DFT results

Task: estimate the HSE06+D3(BJ) result for SbNS (space group P21/c) (remark: doubtful: it includes the strain energy of another functional's geometry).
Answer: formation enthalpy -0.08 eV per atom

Task: estimate the PET-MAD-S 1.6+D3(BJ) (machine-learned potential) result for trigonal AlGeS3 (space group P-31m).
Answer: formation enthalpy -0.84 eV per atom